First-principles data

formula & space group & functional & crystal density [g/cm^3] & decomposition energy ΔE$_{d}$ (compound minus competing phases) [meV/atom] & cohesive energy (E$_{coh}$) [eV per atom] & density of states at the Fermi energy [per eV per atom] \\
\hline
monoclinic CoCu$_{2}$GeAs$_{3}$ & C2/m & r2SCAN+rVV10 & 7.33 & 102 & 3.86 & 0.17 \\